First-principles data

At the GGA-PBEsol level, CMn2 (space group C2/m, #12) (++−− spin pattern) shows a lattice constant a of 4.812 Å, a lattice constant b of 2.725 Å, a lattice constant c of 4.278 Å, a density of 7.216 g/cm³ and a mean distance to the nearest neighbour of 1.922 Å. At the MS-PBEl level, Zr2CoAs2 (space group P63/mmc, #194) shows a calculated band gap of 0.00 eV. According to rev-vdW-DF2, Ga3Se2S (space group P3m1, #156) (under biaxial strain of +1.5% in the (0001) plane, other dimensions fixed) has a hole mass (harmonic mean over directions) of 0.199 m_e, an energy relative to the unstrained cell of 3.486 meV/atom and a mean in-plane stress, positive in tension of 1.687 GPa. According to GGA-PBEsol, Ti2Bi (space group I4/mmm, #139) (at a pressure of 2 GPa) has a volume of 19.3 Å³ per atom.